Task: estimate the r2SCAN result for an O atom (bonded to 1 Ga and 2 Zn; 2.70 Å from the defect) at an O vacancy (charge 0; the missing O was bonded to 2 Ga and 1 Zn; nearest metals Ga at 1.5 Å, Ga at 1.7 Å, Zn at 2.0 Å, Zn at 3.5 Å and Ga at 3.6 Å) in amorphous indium gallium zinc oxide with an atomic ratio of In:Ga:Zn = 1:1:2 (remark: not checked against measurements; a learned potential made the glass; with the core hole its sign may differ).
Answer: initial-state ΔBE(O 1s) vs. the O mean in the defect-free film -0.58 eV and defect-induced initial-state shift in the O 1s binding energy of the same atom 0.15 eV